Simulation summary

Compound  Symmetry  Functional  Remark  Formation energy [eV/atom]
In6PAs2Sb3  P1  r2SCAN+rVV10  doubtful: it includes the strain energy of another functional's geometry  -0.24